Calculated properties

low-density non-crystalline InGaZnO4 (mass density 4.75 g/cm³), O atom (bonded to 1 In, 1 Ga and 1 Zn; 3.98 Å from the defect) at an O vacancy holding one H (charge +1; as H on metal; the missing O was bonded to 2 In, 1 Ga and 1 Zn; nearest metals Ga at 2.0 Å, In at 2.0 Å, In at 2.5 Å, Zn at 2.8 Å and Zn at 3.5 Å) by DFT-r2SCAN (remark: such values missed their lab check; a learned potential made the glass) → quadrupole coupling C_Q of ¹⁷O 4.80 MHz, field-gradient asymmetry η 0.27